First-principles data

D022 TaAl3 (space group I4/mmm), Ti substituting for Al (site 1 of 2), 6.67% Ti by DFT (PBEsol) -> DOS within ~0.4 eV of EF 0.289 states/eV per atom